Calculated properties

Calculations on gaseous HfCl(NH2)3 (name: triamidochlorohafnium) with binary-encounter-Bethe (BEB) theory on G0W0 levels//ωB97X-D3(BJ) (remark: not checked against measurements) yield a total EI cross section (10 eV) of 0.0517 Å², a total EI cross section (12 eV) of 0.927 Å², a total EI cross section (15 eV) of 3.22 Å², a total EI cross section (20 eV) of 7.07 Å², a total EI cross section (30 eV) of 12.1 Å² and a total EI cross section (50 eV) of 16.1 Å².